Simulation summary

DFT (r2SCAN) run on PbSnSTe [Pmm2], +3% biaxial strain in the (001) plane finished: lattice constant a = 4.441 Å, cell length b = 6.394 Å, c = 4.576 Å, density = 6.205 g/cm3, average nearest-neighbor distance = 2.960 Å, shortest Pb–X distance (X in the first shell) = 3.178 Å
DFT (PBE) run on tetragonal La2CoO4 [I4/mmm], no spin finished: lattice constant a = 3.860 Å, c = 12.42 Å, density = 7.189 g/cm3, average nearest-neighbor distance = 2.119 Å
DFT (PBEsol) run on HfTiCu2Ge2 [I4mm], +1.2% biaxial strain in the (110) plane finished: lattice constant a = 3.698 Å, c = 13.38 Å, density = 9.053 g/cm3, average nearest-neighbor distance = 2.566 Å, shortest Cu–X distance (X in the first shell) = 2.516 Å, maximum distance from Cu to its first-shell neighbors = 2.956 Å
DFT (PBE) run on hexagonal AuMg3 [P6_3/mmc, no. 194] finished: lattice constant a = 4.706 Å, c = 8.529 Å, density = 5.478 g/cm3, average nearest-neighbor distance = 2.752 Å, shortest Mg–X distance (X in the first shell) = 2.717 Å, maximum distance from Mg to its first-shell neighbors = 3.093 Å; vs measured: a = 4.63, c = 8.44 Å (DO_18)
DFT (PBE) run on monoclinic Ni3Pt [P2/m, no. 10], 8 GPa finished: lattice constant a = 2.560 Å, cell length b = 4.259 Å, c = 4.403 Å, density = 12.85 g/cm3, average nearest-neighbor distance = 2.468 Å, shortest Ni–X distance (X in the first shell) = 2.457 Å
DFT (r2SCAN) run on orthorhombic Y2NBr3 [Ibam, no. 72], 1.5 GPa finished: lattice constant a = 6.924 Å, cell length b = 13.31 Å, c = 6.197 Å, density = 5.020 g/cm3, average nearest-neighbor distance = 2.571 Å, shortest Y–X distance (X in the first shell) = 2.247 Å
DFT (PBE) run on tetragonal Al2YLaO6 [I-42m, no. 121], under biaxial strain of -1% in the (001) plane finished: lattice constant a = 5.272 Å, c = 7.673 Å, density = 5.882 g/cm3, average nearest-neighbor distance = 2.012 Å, shortest O–X distance (X in the first shell) = 1.907 Å, maximum distance from O to its first-shell neighbors = 1.918 Å
DFT (LDA) run on Sc3In2Ga3 [P-6m2], +1% uniaxial strain along [0001] finished: lattice constant a = 6.289 Å, c = 4.626 Å, density = 6.012 g/cm3, average nearest-neighbor distance = 2.873 Å, shortest In–X distance (X in the first shell) = 2.958 Å, maximum distance from In to its first-shell neighbors = 3.152 Å
r2SCAN+D3(BJ) run on orthorhombic AlB3N4 [Imm2, no. 44], 3 GPa finished: lattice constant a = 2.624 Å, cell length b = 12.01 Å, c = 4.684 Å, density = 2.598 g/cm3, average nearest-neighbor distance = 1.492 Å, shortest Al–X distance (X in the first shell) = 1.651 Å
PBE+D3(BJ) run on trigonal VTi2S4Se2 [P3m1, no. 156], under biaxial strain of -2% in the (0001) plane finished: lattice constant a = 3.280 Å, c = 17.23 Å, density = 4.476 g/cm3, average nearest-neighbor distance = 2.404 Å, shortest V–X distance (X in the first shell) = 2.362 Å, maximum distance from V to its first-shell neighbors = 2.365 Å
rev-vdW-DF2 run on trigonal NbWSe2Te2 [P3m1, no. 156], under biaxial strain of +1.6% in the (0001) plane finished: lattice constant a = 3.551 Å, c = 26.73 Å, density = 7.848 g/cm3, average nearest-neighbor distance = 2.672 Å, shortest Se–X distance (X in the first shell) = 2.584 Å, maximum distance from Se to its first-shell neighbors = 2.630 Å
DFT (PBE) run on hexagonal V3In3N8 [P-6, no. 174], under biaxial strain of -2.4% in the (0001) plane finished: lattice constant a = 8.456 Å, c = 3.338 Å, density = 4.895 g/cm3, average nearest-neighbor distance = 1.851 Å, shortest V–X distance (X in the first shell) = 1.725 Å, maximum distance from V to its first-shell neighbors = 1.865 Å
DFT (PBEsol) run on HfNbSeSTe2, sheet, +2.4% uniaxial strain in its plane, at right angles to a shortest lattice vector finished: lattice constant a = 7.131 Å, cell length b = 12.77 Å, average nearest-neighbor distance = 2.630 Å, distance between the outermost atomic planes = 3.823 Å, shortest Hf–X distance (X in the first shell) = 2.529 Å, maximum distance from Hf to its first-shell neighbors = 2.844 Å
DFT (PBE) run on tetragonal NiNd4As [P4/mcc, no. 124] finished: lattice constant a = 7.052 Å, c = 6.628 Å
DFT (PBEsol) run on orthorhombic Sn2Si [Imm2, no. 44], 4 GPa finished: lattice constant a = 4.262 Å, cell length b = 12.80 Å, c = 6.049 Å, density = 5.344 g/cm3, average nearest-neighbor distance = 2.574 Å, average distance from the Sn site to its 4 nearest neighbors = 2.650 Å
DFT (r2SCAN) run on orthorhombic Al2GaSc3N6 [Amm2, no. 38] finished: lattice constant a = 4.433 Å, cell length b = 3.464 Å, c = 18.55 Å, density = 3.994 g/cm3, average nearest-neighbor distance = 1.974 Å, shortest Sc–X distance (X in the first shell) = 2.049 Å
rVV10 run on hexagonal ordered W0.25Mo0.75Te2 [P-6m2, no. 187] finished: lattice constant a = 3.598 Å, c = 28.47 Å, density = 7.766 g/cm3, average nearest-neighbor distance = 2.766 Å
DFT (PBE) run on wurtzite ZnSe, -0.8% [0001] uniaxial strain finished: lattice constant a = 4.058 Å, c = 6.599 Å, density = 5.095 g/cm3, average nearest-neighbor distance = 2.480 Å, shortest Zn–X distance (X in the first shell) = 2.480 Å, maximum distance from Zn to its first-shell neighbors = 2.482 Å; vs measured: unstrained ZnSe (wurtzite, P63mc): a = 4.003, c = 6.54 Å, density 5.266 g/cm³
DFT (PBE) run on Ag2Na2Cl3Br [Pmm2], +0.8% biaxial strain in the (001) plane finished: lattice constant a = 4.099 Å, cell length b = 5.835 Å, c = 7.925 Å, density = 3.924 g/cm3, average nearest-neighbor distance = 2.808 Å, shortest Na–X distance (X in the first shell) = 2.781 Å
DFT (r2SCAN) run on rhombohedral TiLaO3 [R-3c, no. 167], 2 GPa finished: lattice constant a = 5.597 Å, c = 13.43 Å, density = 6.423 g/cm3, average nearest-neighbor distance = 2.088 Å, average distance from the Ti site to its 6 nearest neighbors = 1.994 Å
PBE+D3(BJ) run on trigonal Ga2In6Se5S3 [P3m1, no. 156], -3% [1-100] uniaxial strain finished: lattice constant a = 3.830 Å, c = 32.71 Å, density = 5.171 g/cm3, average nearest-neighbor distance = 2.551 Å, shortest Ga–X distance (X in the first shell) = 2.490 Å, maximum distance from Ga to its first-shell neighbors = 2.627 Å
DFT (PBEsol) run on rhombohedral Bi2Pd3S2 [R-3m, no. 166] finished: lattice constant a = 6.051 Å, c = 13.39 Å, density = 9.401 g/cm3, average nearest-neighbor distance = 2.487 Å, shortest Bi–X distance (X in the first shell) = 2.834 Å, maximum distance from Bi to its first-shell neighbors = 3.025 Å
DFT (PBE) run on TiPdAlAs [Pmn21], -0.8% uniaxial strain along [010] finished: lattice constant a = 3.599 Å, cell length b = 5.778 Å, c = 6.558 Å, density = 6.240 g/cm3, average nearest-neighbor distance = 2.549 Å, shortest As–X distance (X in the first shell) = 2.558 Å
DFT (PBEsol) run on magnetite (Fe3O4) [Fd-3m] finished: lattice constant a = 8.275 Å, density = 5.427 g/cm3, average nearest-neighbor distance = 1.907 Å; vs measured: a = 8.397 Å (magnetite (spinel)), density 5.2 g/cm³ (293 K)